1. hexagonal Co3GdB2 (space group No. 191): r²SCAN formation energy -0.4 eV per atom
2. Sr2SeCl2 (space group P-3m1): PBE formation energy -2.3 eV per atom
3. tetragonal Cu4TlSe3 (space group No. 123): r²SCAN formation energy -0.2 eV per atom
4. rhombohedral Lu2CaO4 (space group No. 166): r²SCAN formation energy -3.6 eV per atom
5. rhombohedral NbFeAg2O6 (space group No. 146): PBE formation energy -1.3 eV per atom
6. monoclinic Cr8Tl4O25 (space group No. 8): r²SCAN+U formation energy -1.6 eV per atom
7. Na5Cu3Au2O10 (space group C2/m): r²SCAN+rVV10 formation energy -1.1 eV per atom
8. trigonal BiCaKI6 (space group No. 149): vdW-DF-cx formation energy -1.1 eV per atom
9. rhombohedral Pb8InRb5 (space group No. 166): r²SCAN+rVV10 formation energy -0.3 eV per atom
10. rhombohedral ReAg2I6 (space group No. 148): r²SCAN+rVV10 formation energy -0.1 eV per atom
11. cubic In4Co8Zr3Y (space group No. 221): r²SCAN formation energy -0.3 eV per atom
12. monoclinic VCrMnSe3 (space group No. 9): r²SCAN formation energy -0.9 eV per atom